Computed values

triclinic PdSe$_{4}$S$_{2}$I$_{2}$ in P$\bar{1}$, no. 2 by optB86b-vdW (remark: the crystal is unstable) → decomposition energy for loss of solid I -0.235 eV per I atom